Simulation summary

formula & symmetry & system & functional & remark & result \\
\hline
Sr$_{2}$Mg$_{6}$Sn$_{3}$ & No. 189 & - & DFT-r2SCAN & - & DOS near E$_{F}$ (about ±0.4 eV) 0.293 states/eV per atom \\
AuCuInSn3 & P3m1 & - & vdW-DF-cx & - & DOS near E$_{F}$ (about ±0.4 eV) 0.396 states/eV per atom \\
γ-gallium monoselenide & No. 160 & Ru$_{Ga}$ (site 2 of 2), 1 of 14 replaced & PBEsol+DMFT & - & largest long-lived d-shell local moment in the paramagnetic state 0.734 μB; maximum instantaneous local moment of a d shell 1.539 μB \\
ZrSi2 & C2/c & In substituting for Si (next to 4 Si and 4 Zr), 1 in 20 & OFR2 & doubtful: it includes the strain energy of another functional's geometry & energy of substitution 0.60 eV \\